At the r2SCAN+rVV10 level, P63/mmc Zr(10-11) on Im-3m V(110) shows a work of separation per unit area of 4.04 J/m², a shortest distance across the interface of 2.57 angstrom and a work function of Zr minus that of V of -1.08 eV.

At the r2SCAN+rVV10 level, an Al(110)/SrTl(110) junction shows a work of separation per unit area of 1.77 J/m², a shortest distance across the interface of 2.88 angstrom and a work function of Al minus that of SrTl of 1.13 eV.